Calculated properties

amorphous In-Ga mixed oxide with a molar In-to-Ga ratio of 3:1, O atom (neighbours Ga at 1.89 Å (which has 4 O), In at 2.29 Å (5 O), In at 2.34 Å (5 O), In at 2.36 Å (6 O)), defect-free, quenched sample 2, 1 eV broadening, energy scale calibrated to ZnO's measured peak by r2SCAN with half a core hole (remark: such values missed their lab check; a learned potential made the glass) => O K-edge XANES onset energy at σ = 0.25 Mb 531.63 eV, O K-edge absorption centroid position in the 528–548 eV window 538.26 eV, O K-edge NEXAFS peak position (1st of 3) 533.5 eV, E_peak (O K-edge XAS, 2nd of 3 peaks) 537.4 eV, O K-edge absorption peak energy (3rd of 3 peaks) 539.1 eV
adsorbate-free Si(100) with buckled Si-Si dimers in a p(2×2) arrangement, Si atom (in CH3Cl2Si; bonded to C and 2 Cl, and to Si of the surface) of reacted SiMeCl3 (split into CH3Cl2Si (on Si) and Cl (on Si)), coverage 0.85 per nm² by HSE06 ΔSCF on r2SCAN+rVV10 geometries (remark: not checked against measurements; other products may be lower) => core-level Si 2p3/2 binding-energy shift (relative to Si bonded to C and 3 Cl in gaseous SiMeCl3) -2.53 eV
[Ge(C2H2O3)(OH)2(H2O)]⁰(aq), trigonal bipyramidal, singlet, ligand bound by 1 alcohol O and 1 carboxyl O; ligand, in any protonation state: glycolate by ωB97M-V/SMD//B3LYP-D4 with no outer waters => Ge IAO atomic charge 1.75 e, intrinsic atomic orbital charge on the glycolate ligand -1.09 e, ⟨q_IAO⟩ of the OH ligands -0.45 e, net IAO charge on the coordinated water molecule 0.24 e, partial charge on the most positive H atom from intrinsic atomic orbital analysis 0.453 e
amorphous In-Ga-Zn oxide (In:Ga:Zn = 3:1:2), O atom (bonded to 2 Ga and 1 Zn; 2.80 Å from the defect) at an O vacancy holding one H (charge +1; as H on metal; the missing O was bonded to 1 In, 1 Ga and 2 Zn; nearest metals Ga at 1.7 Å, In at 2.2 Å, Zn at 2.9 Å, Zn at 3.0 Å and Zn at 3.0 Å) by r2SCAN (remark: not checked against measurements; a learned potential made the glass; includes a lasting rearrangement of the glass; without the cell's charged background, about 0.2 eV higher per unit of positive charge; with the core hole its sign may differ) => initial-state O 1s core-level shift (CLS) from the mean O binding energy in the defect-free film 0.07 eV, O 1s binding energy shift in the initial-state approximation, relative to the same atom without the defect 0.15 eV
elementary step MoCl2* → MoCl* + Cl* on β-Mo2N(001) (Mo/N termination) by r2SCAN+rVV10//rev-vdW-DF2 (remark: this method puts whole depositions too far uphill) => ΔE_r (each adsorbed species calculated separately) 0.36 eV
am-InGaZnO4, O atom (bonded to 1 In, 1 Ga and 1 Zn; 3.58 Å from the defect) at interstitial H (charge -1; as a hydroxyl; nearest metals Ga at 2.3 Å, In at 2.8 Å, In at 2.9 Å, In at 3.2 Å and In at 3.3 Å) by LAK on r2SCAN geometries (remark: such values missed their lab check; a learned potential made the glass; it may ionize in a larger cell; metals trap two of the electrons, and in HSE06 such forms are almost never as stable as charge +1) => ¹⁷O quadrupolar coupling constant C_Q 4.59 MHz
Ru(0001) with a quarter monolayer of atomic oxygen adsorbed at hcp hollows in a (2×2) arrangement, surface Ru atom (bonded to 9 Ru, and to Mo of the adsorbate; 1.2 Å below the adsorbate-free surface's top heavy atom) beside reacted Mo(C6H6)2 (split into C6H6Mo (on O and Ru) and C6H6 (with no bond to the surface)), coverage 0.99 per nm² by r2SCAN on r2SCAN+rVV10 geometries (remark: other products may be lower) => Bader effective charge of ruthenium in the ground state -0.12 e, Q_Bader of Ru (final state, incl. core-hole charge) -0.40 e
Ga-substituted polar orthorhombic Hf0.5Zr0.5O2 with Ga on 6.25% of cation sites and 1.56% of the O sites vacant to compensate it, (001) film at 0% biaxial strain, one quasi-random Hf15Zr15Ga2O63 cell by r2SCAN+rVV10 => average AIM (Bader) charge of Ga 2.01 e, average AIM (Bader) charge of Hf 2.73 e, average AIM (Bader) charge of Zr 2.69 e, average AIM (Bader) charge of O -1.35 e
a-Al2O3 with a surface OH coverage of 7.2 per nm², bis(ethylcyclopentadienyl)ruthenium adsorbed on a full inhibitor layer of acetylacetone (enol) (bound by Hacac + OH* → C5H7O2* + H2O; 3.6 per nm²), less one molecule per cell,, 1.11 nm² cell, gas at 10 Pa by transition-state theory on optB88-vdW//r2SCAN+rVV10 (remark: not checked against measurements; one patch of a glass that a learned potential made; the slab has a lower form; with estimated vibrations) => log10 of the equilibrium fractional coverage by the intact molecule at 250 °C, ignoring reactions -6.1
initially bare Ni(110), after adsorbing 1.5 H per nm², 0.68 nm² cell by r2SCAN+rVV10 (remark: its electronic state is in doubt; this method missed its lab check on level shifts) => work function (WF) 4.32 eV, work-function difference, modified minus unmodified surface 0.01 eV
Hf3Nb2Ga3 (P63/mcm), r2SCAN structure by r2SCAN + Boltzmann transport with a constant mean free path (remark: this method missed its lab check) => 295 K Hall concentration (unsigned, from the mean Hall coefficient) 0.803 ×10²² cm⁻³, Hall mobility per nm of mean free path at 295 K 2.49 cm2/V·s
layered hexagonal phase of AlN with a boron cation fraction of 8.33%, constrained to stay flat, clamped to the wurtzite phase's (0001) plane at -2% biaxial strain, one quasi-random Al44B4N48 cell by r2SCAN (remark: not checked against measurements) => energy difference from the wurtzite film, E − E_film(wurtzite) 521.0 meV per formula unit